DFT results

DFT-PBEsol gives Pt2PdAsTe (P21/m, no. 11) a formation energy per atom of -0.23 eV/atom. DFT-HSE06 predicts that BeMg2SeTe2 (Imm2) (+2.4% biaxial strain in the (010) plane, other dimensions held) has an absorption edge at α = 10 μm⁻¹ of 4.178 eV, a power reflection coefficient at 589 nm of 17.33 %, a RI at 589 nm of 2.426, a k (589 nm) of 0.000, a RI at 193 nm of 2.263 and a k (193 nm) of 2.263. vdW-DF-cx predicts that Au3NO3Se (R3c) (remark: doubtful: it includes the strain energy of another functional's geometry) has a formation energy per atom of 0.27 eV/atom. DFT-PBEsol predicts that Al4Co8Nb3Hf (Pm-3m, no. 221) has an electronic DOS in a window of about ±0.4 eV centered on the Fermi energy of 0.578 states/eV per atom, a spin polarisation of the electronic states near the Fermi level of 19.35 % and a maximum spin magnetic moment on a single atom of 0.912 μ_B. evGW@r²SCAN gives C2N2 (Pbca, no. 61) (+2% biaxial strain in the (001) plane) a calculated Eg of 10.11 eV. DFT-HSE06 predicts that NiY8 (P-62m, no. 189) has a calculated Eg of 0.00 eV. PET-OMAD-S (machine-learned potential) gives Ge7Si2C3 (P3m1, no. 156) a B0 of 100 GPa. DFT-r2SCAN gives Cu2Ta (Cmcm, no. 63) an electronic DOS in a window of about ±0.2 eV centered on the Fermi energy of 0.642 states/eV per atom. rSCAN gives Mg2BaP2O8 (P-3, no. 147) (-3% biaxial strain in the (0001) plane) an electron band mass of 0.52 m_0. SevenNet-0 (machine-learned potential) gives Sn2FeTi5O (Cm, no. 8) a mean atomic volume of 15.7 Å^3/atom. SevenNet-0 (machine-learned potential) predicts that Co4BaO7 (P63/m, no. 176) (remark: not the ground state) has a c44 of 24.41 GPa, a Voigt-Reuss-Hill Poisson ratio ν_VRH of 0.335, a longitudinal wave velocity of the polycrystalline aggregate of 4.718 km s⁻¹, a transverse wave speed cT in a polycrystalline solid of 2.353 km s⁻¹ and a Debye temperature ΘD from the average sound velocity of 338.1 K. PET-OMAD-S (machine-learned potential) gives TlPd5Sb (P4/mmm, no. 123) a lowest Γ-point phonon frequency excluding acoustic modes (imaginary reported as negative) of 82.01 cm^-1.